Computed values

PBE predicts that the (001) surface of rock-salt NaBr (space group Fm-3m) (12.1 Å film) has a γ_surf of 0.12 J m⁻². Experiment gives it a surface energy of 0.178 J/m² ((001) face, extrapolated to 0 K, cleavage or contact angle).